Computed values

one Cl atom replacing one O atom in a-InGaZnO4 cooled at a rate of 3 K ps⁻¹, parent site O, CN = 3: Ga (1.84 Å), In (2.06 Å), In (2.12 Å) by HSE06 (relaxed in HSE06) (remark: a learned potential made the glass; not checked against measurements; one site in one model) → reaction energy ΔE for V_O (charge 0) + ½Cl2 → filled site (charge +1) with EF at the conduction band minimum (negative if favourable) -1.21 eV, reaction energy ΔE for V_O (charge +2) + ½Cl2 → filled site (charge +1) with EF at the conduction band minimum (negative if favourable) -1.38 eV